We ran DD-PBE0 on interstitial O in amorphous Ga-Zn oxide (Ga:Zn = 2:1) (at a site where it rests at charge 0 as a peroxide ion, with O bonded to Zn at 1.94 Å, Ga at 2.20 Å, and O bonded to Ga at 1.90 Å, Zn at 2.00 Å, Fermi level at the conduction band minimum, against ½O2) (remark: a learned potential made the glass; not checked against measurements, and a related check on crystals missed; a single hole may be bound too weakly; one site in one model) and found that its formation energy (charge -1) is -0.31 eV.